DFT results

DFT-r2SCAN gives CaAg2Zn3 in P6/mmm a Vzz at the Ca nucleus of 2.15 ×10²¹ V/m², an asymmetry parameter of the electric field gradient at Ca of 0.00, a modulus of the calcium nuclear quadrupole coupling e²Qq/h of 2.12 MHz, a highest nuclear quadrupole resonance frequency of calcium of 0.455 MHz, a Vzz at the Ag nucleus of -5.60 ×10²¹ V/m² and an asymmetry parameter of the electric field gradient at Ag of 0.00.